Relaxed structures from a DFT study of these cases:
- MoO2Cl2 adsorbed on a full inhibitor layer of butylphosphonic acid (bound by BuPO3H2 → PC4H10O3* + H*; 2.8 per nm²) on wurtzite CoO(0001) with 5.7 bridging OH per nm² (a model of cobalt's native oxide)
- the reaction [C4H9O3P]H* + MoO2Cl2 → [C4H9O3P]MoOCl2(OH)* at a full inhibitor layer of butylphosphonic acid (bound by BuPO3H2 → PC4H10O3* + H*; 2.8 per nm²) on wurtzite CoO(0001) with 5.7 bridging OH per nm² (a model of cobalt's native oxide)
- the reaction O-H* + MoO2Cl2 → O-MoO2Cl* + HCl at a full inhibitor layer of butylphosphonic acid (bound by BuPO3H2 → PC4H10O3* + H*; 2.8 per nm²) on wurtzite CoO(0001) with 5.7 bridging OH per nm² (a model of cobalt's native oxide)
- the reaction MoO2Cl2 → MoO2Cl* + Cl* at a full inhibitor layer of butylphosphonic acid (bound by BuPO3H2 → PC4H10O3* + H*; 2.8 per nm²) on wurtzite CoO(0001) with 5.7 bridging OH per nm² (a model of cobalt's native oxide)
- MoO2Cl2 adsorbed on a full inhibitor layer of butylphosphonic acid (bound by BuPO3H2 → PC4H10O3* + H*; 2.8 per nm²), less one molecule per cell, on wurtzite CoO(0001) with 5.7 bridging OH per nm² (a model of cobalt's native oxide)
- the reaction MoO2Cl2 → MoO2Cl* + Cl* at a full inhibitor layer of butylphosphonic acid (bound by BuPO3H2 → PC4H10O3* + H*; 2.8 per nm²), less one molecule per cell, on wurtzite CoO(0001) with 5.7 bridging OH per nm² (a model of cobalt's native oxide)
- the reaction O-H* + MoO2Cl2 → O-MoO2Cl* + HCl at a full inhibitor layer of butylphosphonic acid (bound by BuPO3H2 → PC4H10O3* + H*; 2.8 per nm²), less one molecule per cell, on wurtzite CoO(0001) with 5.7 bridging OH per nm² (a model of cobalt's native oxide)
- the reaction [C4H9O3P]* + MoO2Cl2 → Cl* + [C4H9O3P]MoO2Cl* at a full inhibitor layer of butylphosphonic acid (bound by BuPO3H2 → PC4H10O3* + H*; 2.8 per nm²), less one molecule per cell, on wurtzite CoO(0001) with 5.7 bridging OH per nm² (a model of cobalt's native oxide)

They can include metastable forms and reference structures, such as a clean host or a free molecule. Learned potentials proposed many of the starting structures, and made any amorphous part.

A slab (C12Cl2Co48H49MoO67P3), relaxed in r2SCAN+rVV10 with the first 40 atoms held:
182
Lattice="12.7368 0 0 -6.3684 11.0304 0 0 0 27.5" pbc="T T F"
H 1.754 0.906 6
H 8.122 0.905 6.001
H 0.161 3.662 6
H 6.529 3.664 6.001
H -1.429 6.42 6.001
H 4.937 6.42 6
H -3.023 9.176 6.001
H 3.343 9.177 6.001
O 1.616 0.841 6.953
O 7.983 0.842 6.953
O 4.662 0.851 7.036
O 11.029 0.853 7.035
O 0.023 3.599 6.952
O 3.07 3.609 7.035
O 6.391 3.6 6.953
O 9.437 3.61 7.036
O -1.568 6.356 6.953
O 1.477 6.366 7.035
O 4.799 6.357 6.953
O 7.845 6.368 7.035
O -3.161 9.113 6.953
O -0.115 9.124 7.035
O 3.206 9.114 6.953
O 6.253 9.125 7.036
Co -0.131 1.685 7.573
Co 6.237 1.686 7.574
Co -1.722 4.443 7.574
Co 4.645 4.444 7.574
Co -3.314 7.199 7.574
Co 3.053 7.201 7.574
Co -4.906 9.958 7.574
Co 1.461 9.959 7.574
Co 3.227 1.888 7.74
Co 9.595 1.89 7.74
Co 1.635 4.645 7.739
Co 8.002 4.647 7.74
Co 0.044 7.403 7.741
Co 6.411 7.405 7.739
Co -1.549 10.16 7.74
Co 4.818 10.162 7.739
O -0.036 1.851 9.522
O 6.369 1.874 9.514
O -1.623 4.622 9.537
O 4.739 4.59 9.542
O 3.117 7.323 9.543
O -3.218 7.401 9.535
O 1.571 10.111 9.536
O -4.825 10.08 9.553
O 3.105 1.798 9.668
O 9.497 1.837 9.674
O 1.542 4.547 9.678
O 7.907 4.592 9.674
O -0.06 7.312 9.677
O 6.274 7.349 9.677
O 4.732 10.048 9.671
O -1.654 10.097 9.679
Co 1.49 0.872 10.249
Co 11.125 0.897 10.2
Co 4.78 0.954 10.198
Co 7.928 6.473 10.217
Co -0.02 9.184 10.226
Co 7.885 0.905 10.261
Co -0.088 3.657 10.266
Co 3.169 3.656 10.268
Co 6.301 3.668 10.279
Co 9.537 3.706 10.263
Co -1.694 6.434 10.277
Co 1.549 6.402 10.295
Co 4.681 6.404 10.276
Co 3.115 9.142 10.254
Co -3.264 9.193 10.331
Co 6.346 9.19 10.352
O 11.11 0.857 12.123
O 4.84 1.078 12.116
O 7.896 6.501 12.146
O 1.493 0.887 12.199
O 7.929 0.855 12.211
O -0.089 3.64 12.226
O 3.165 3.634 12.223
O 6.353 3.661 12.235
O 9.52 3.715 12.218
O 1.479 6.348 12.243
O -1.726 6.443 12.24
O 4.701 6.371 12.239
O 3.188 9.068 12.215
O -0.041 9.161 12.176
O 6.35 9.213 12.315
O -3.176 9.252 12.305
Co 9.539 1.837 12.701
Co -1.552 10.241 12.745
Co 3.134 1.783 12.763
Co 7.923 4.659 12.803
Co 1.591 10.031 12.767
Co -0.071 1.815 12.873
Co 1.55 4.511 12.875
Co 4.752 4.526 12.912
Co -1.646 4.601 12.919
Co 3.099 7.248 12.876
Co -0.108 7.339 12.862
Co -3.274 7.401 12.918
Co 6.282 7.355 12.86
Co 4.726 10.087 12.911
Co 6.4 1.853 13.025
Co -4.786 10.164 13.06
O 3.156 0.48 14.335
O -0.761 11 14.47
O -0.413 1.366 14.742
O 9.863 1.902 14.659
O 7.349 2.36 14.764
O -1.227 4.948 14.843
O 8.06 4.965 14.751
O 6.391 6.87 14.771
O 0.057 7.179 14.796
O 2.677 7.249 14.819
O -3.859 7.381 14.814
O 1.66 9.934 14.77
O 4.241 10.518 14.799
H 8.31 2.12 14.874
O 4.81 4.723 14.855
H 7.323 3.306 15.017
Cl 1.732 3.861 15.044
H 5.317 5.563 15.005
H -0.754 5.846 14.952
H 1.681 7.196 14.96
O -5.185 9.742 14.991
H 2.588 10.158 15.039
H 1.011 10.576 15.104
P 4.421 0.654 15.182
P 10.929 0.937 15.227
H -0.606 4.3 15.215
H -4.65 8.942 15.181
O 4.689 2.185 15.266
P 7.778 6.386 15.267
H -0.308 7.915 15.298
H 3.097 6.649 15.459
H -4.931 10.452 15.629
H 0.791 1.222 16.029
Mo 4.399 3.686 16.579
O 1.313 0.801 16.74
H -2.349 9.923 16.708
C -2.005 10.958 16.818
C 10.901 1.092 17.01
H 1.927 1.495 17.03
H -0.449 2.736 16.966
H 10.61 3.235 17.08
C 7.734 6.377 17.056
H 0.029 10.252 17.051
H 6.225 0.961 17.239
H -2.949 5.725 17.283
H 11.584 0.34 17.414
H 3.63 0.447 17.429
H 9.892 0.854 17.363
C -1.405 2.497 17.443
O 5.878 3.603 17.381
H 8.585 4.454 17.428
Cl 3.715 5.784 17.409
H 6.736 6.046 17.36
H 7.827 7.422 17.369
C 5.752 0 17.473
O 3.31 2.736 17.495
C 8.8 5.491 17.699
C -1.223 2.64 18.949
H 0.463 3.994 18.883
H -1.1 4.807 18.887
C -0.67 10.876 18.987
C 8.831 5.632 19.22
H -1.12 9.91 19.242
H 1.387 10.227 19.23
H -0.612 1.808 19.314
C -0.547 3.959 19.3
H -2.326 7.11 19.311
H -3.946 7.811 19.349
H 5.036 0.616 19.395
H 7.521 0.94 19.381
H 10.542 2.558 19.45
H 9.435 4.823 19.637
H 7.818 5.491 19.611
C 0.713 10.997 19.612
C -3.342 6.967 19.691
H -0.47 4.103 20.379
H 0.673 10.897 20.697
H -3.3 7.019 20.779
